First-principles data

r²SCAN gives the IrPdZnSn(100) surface (I-4m2) (film thickness 12.4 Å) a calculated Eg of 0.0 eV.
HSE gives LiBaBiICl5 (P1) a calculated Eg of 4.3 eV.
HSE predicts that a (001) thin film of MnAl2Ge (thickness: approx. 8 Å, indexing: ordered cell, substitution: Ga for outermost Al) has a calculated Eg of 0.0 eV.
rVV10 gives PoBiBr (P3m1) a calculated Eg of 0.5 eV.
HSE06@PBE gives K2Na2OBr2 (I4/mmm) a calculated Eg of 2.7 eV.
HISS gives K2CdGeSe4 (I-42m) a calculated Eg of 3.1 eV.
HSE12 gives the (100) surface of IrCuZnGa (I-4m2) (9.5 Å film) a calculated Eg of 0.0 eV.
HSE predicts that ordered Ba0.5Ca1.5Ge (Pmc21) has a calculated Eg of 0.7 eV.
Measurements on MgF2 (P42/mnm) find a band gap of 12.0 eV. GGA-PBEsol gives rutile MgF2 (P42/mnm) a calculated Eg of 6.9 eV.
HSE06+D3 gives a 2D sheet of PbCdI4 (C2/m) (2L) a calculated Eg of 3.0 eV.
TASK gives the (11-20) surface of Ga2Al3As2Sb3 (R3m) (8.4 Å film) a calculated Eg of 1.6 eV.
HSE gives the KSmF4(001) surface (Pnma) (film thickness 7.7 Å) a calculated Eg of 5.6 eV.
HSEsol predicts that the (100) surface of MgZnSe2 (Pmn21) (8.2 Å film) has a calculated Eg of 3.3 eV.
HSE gives La4MgIn3 (R-3m) a calculated Eg of 0.0 eV.
HSE gives the Y5Ir2(001) surface (C2/c) (film thickness 3.5 Å) a calculated Eg of 0.0 eV.
HSE predicts that Sc3ZnO (Pm-3m) has a calculated Eg of 0.0 eV.